DFT-r2SCAN predicts that Y$_3$In$_3$Al (C2/m) has an Al 3p orbital occupancy per atom of 2.2 and a centre of gravity of the occupied Al 3p states with respect to the Fermi energy of -2.92 eV.
r2SCAN+U gives Sr$_2$CrPuO$_6$ (P-1) a Cr 3d orbital occupancy per atom of 4.1, an occupied Cr 3d band centre relative to the VBM of -2.22 eV, a Pu 6d orbital occupancy per atom of 1.7, an occupied Pu 6d band centre relative to the VBM of -3.83 eV, a Pu 5f orbital occupancy per atom of 4.7 and an occupied Pu 5f band centre relative to the VBM of -2.04 eV.
r2SCAN+U gives Cs$_2$LiVF$_6$ (C2/m) a Cs 5p orbital occupancy per atom of 6.0, an occupied Cs 5p band centre relative to the VBM of -7.58 eV, a V 3d orbital occupancy per atom of 3.0, an occupied V 3d band centre relative to the VBM of -2.45 eV, a F 2p orbital occupancy per atom of 5.7 and an occupied F 2p band centre relative to the VBM of -4.51 eV.
DFT-r2SCAN predicts that LaSnO (P4/nmm) has a Sn 5p orbital occupancy per atom of 2.7, a centre of gravity of the occupied Sn 5p states with respect to the Fermi energy of -1.96 eV, an O 2p orbital occupancy per atom of 4.7 and a centre of gravity of the occupied O 2p states with respect to the Fermi energy of -4.30 eV.
r2SCAN+rVV10 predicts that Hg$_2$PBrCl (C2/m) has a Hg 5d orbital occupancy per atom of 9.9, an occupied Hg 5d band centre relative to the VBM of -6.36 eV, a P 3p orbital occupancy per atom of 3.8, an occupied P 3p band centre relative to the VBM of -3.71 eV, a Br 4p orbital occupancy per atom of 5.7 and an occupied Br 4p band centre relative to the VBM of -1.78 eV.
DFT-r2SCAN predicts that Ca$_2$Co$_3$As$_4$ (P-4m2) has a Co 3d orbital occupancy per atom of 8.0, a centre of gravity of the occupied Co 3d states with respect to the Fermi energy of -1.89 eV, an As 4s orbital occupancy per atom of 1.7, a centre of gravity of the occupied As 4s states with respect to the Fermi energy of -11.63 eV, an As 4p orbital occupancy per atom of 3.9 and a centre of gravity of the occupied As 4p states with respect to the Fermi energy of -3.85 eV.
r2SCAN+rVV10 gives BaMgCdBr$_6$ (P-31c) a Ba 5p orbital occupancy per atom of 6.0, an occupied Ba 5p band centre relative to the VBM of -11.26 eV, a Cd 4d orbital occupancy per atom of 10, an occupied Cd 4d band centre relative to the VBM of -6.85 eV, a Br 4p orbital occupancy per atom of 5.7 and an occupied Br 4p band centre relative to the VBM of -1.18 eV.
DFT-r2SCAN gives La$_2$PuS$_5$ (Pnma) a S 3p orbital occupancy per atom of 4.6 and an occupied S 3p band centre relative to the VBM of -2.50 eV.
DFT-r2SCAN gives Y4RhIn3 (P4/mmm) an In 5p orbital occupancy per atom of 2.3 and a centre of gravity of the occupied In 5p states with respect to the Fermi energy of -2.20 eV.
r2SCAN+rVV10 gives hexagonal ZIS (P6$_3$mc) a Zn 3d orbital occupancy per atom of 10, an occupied Zn 3d band centre relative to the VBM of -5.88 eV, an In 5s orbital occupancy per atom of 0.9, an occupied In 5s band centre relative to the VBM of -7.33 eV, an In 5p orbital occupancy per atom of 1.5 and a S 3p orbital occupancy per atom of 4.8.
DFT-r2SCAN gives MoCo5Ga4 (P4/mmm) a Ga 4p orbital occupancy per atom of 2.4 and a centre of gravity of the occupied Ga 4p states with respect to the Fermi energy of -4.75 eV.
r2SCAN+U gives Rb2CuCl4·2H2O (P42/mnm) a H 1s orbital occupancy per atom of 0.4, an occupied H 1s band centre relative to the VBM of -7.32 eV, a Cl 3p orbital occupancy per atom of 5.7 and an occupied Cl 3p band centre relative to the VBM of -1.11 eV.
r2SCAN+rVV10 predicts that Sb$_6$O$_5$F$_8$ (P1) has a F 2p orbital occupancy per atom of 5.6 and an occupied F 2p band centre relative to the VBM of -4.02 eV.
r2SCAN+rVV10 predicts that Ba$_2$Bi$_3$Sb$_2$ (C2/m) has a Sb 5s orbital occupancy per atom of 1.8, a centre of gravity of the occupied Sb 5s states with respect to the Fermi energy of -9.00 eV, a Sb 5p orbital occupancy per atom of 3.8 and a centre of gravity of the occupied Sb 5p states with respect to the Fermi energy of -2.45 eV.
r2SCAN+rVV10 predicts that C6H6ClNO2 (P21/m) has a C 2p orbital occupancy per atom of 2.5, an occupied C 2p band centre relative to the VBM of -5.21 eV, a H 1s orbital occupancy per atom of 0.6, an occupied H 1s band centre relative to the VBM of -6.33 eV, an O 2p orbital occupancy per atom of 4.6 and an occupied O 2p band centre relative to the VBM of -3.89 eV.
r2SCAN+rVV10 predicts that TlHg$_2$TcF$_6$ (P2$_1$/m) has a Tc 4d orbital occupancy per atom of 4.5, an occupied Tc 4d band centre relative to the VBM of -3.62 eV, a F 2p orbital occupancy per atom of 5.6 and an occupied F 2p band centre relative to the VBM of -4.53 eV.
r2SCAN+rVV10 gives C$_{16}$H$_{12}$BF$_4$FeNO$_2$ (P-1) a N 2p orbital occupancy per atom of 3.5, an occupied N 2p band centre relative to the VBM of -5.13 eV, a H 1s orbital occupancy per atom of 0.7, an occupied H 1s band centre relative to the VBM of -5.82 eV, a Fe 3d orbital occupancy per atom of 6.7 and an occupied Fe 3d band centre relative to the VBM of -1.49 eV.
r2SCAN+rVV10 gives La$_4$BiSe$_3$ (I4/mmm) a La 5d orbital occupancy per atom of 2.1, a La 4f orbital occupancy per atom of 0.2, a centre of gravity of the occupied La 4f states with respect to the Fermi energy of -2.13 eV, a Bi 6s orbital occupancy per atom of 1.5, a centre of gravity of the occupied Bi 6s states with respect to the Fermi energy of -11.14 eV and a Bi 6p orbital occupancy per atom of 3.6.
r2SCAN+rVV10 predicts that C$_{26}$H$_{20}$N$_2$S$_6$ (P-1) has a C 2p orbital occupancy per atom of 2.7, an occupied C 2p band centre relative to the VBM of -5.37 eV, a H 1s orbital occupancy per atom of 0.7, an occupied H 1s band centre relative to the VBM of -5.79 eV, a N 2p orbital occupancy per atom of 2.9 and an occupied N 2p band centre relative to the VBM of -6.76 eV.
r2SCAN+U gives NiNb2O6 (C2/m) a Ni 3d orbital occupancy per atom of 8.2, an occupied Ni 3d band centre relative to the VBM of -2.50 eV, a Nb 4d orbital occupancy per atom of 2.5, an occupied Nb 4d band centre relative to the VBM of -4.41 eV, an O 2p orbital occupancy per atom of 4.9 and an occupied O 2p band centre relative to the VBM of -3.09 eV.
DFT-r2SCAN gives Ca$_2$Ni$_3$PtGe$_4$ (P-4m2) a Ge 4p orbital occupancy per atom of 3.2 and a centre of gravity of the occupied Ge 4p states with respect to the Fermi energy of -3.48 eV.
r2SCAN+rVV10 gives Na3Y2ScSe6 (C2/m) an Y 4d orbital occupancy per atom of 1.8, a Sc 3d orbital occupancy per atom of 1.6, a Se 4p orbital occupancy per atom of 4.9 and an occupied Se 4p band centre relative to the VBM of -1.81 eV.
DFT-r2SCAN predicts that ScFeGa (Amm2) has a Ga 4p orbital occupancy per atom of 2.6 and a centre of gravity of the occupied Ga 4p states with respect to the Fermi energy of -3.18 eV.
DFT-r2SCAN gives Rh$_5$GaAl$_4$ (P4/mmm) a Rh 4d orbital occupancy per atom of 8.5, a centre of gravity of the occupied Rh 4d states with respect to the Fermi energy of -3.57 eV, a Ga 4s orbital occupancy per atom of 1.0, a centre of gravity of the occupied Ga 4s states with respect to the Fermi energy of -8.52 eV, a Ga 4p orbital occupancy per atom of 2.1 and a centre of gravity of the occupied Ga 4p states with respect to the Fermi energy of -5.05 eV.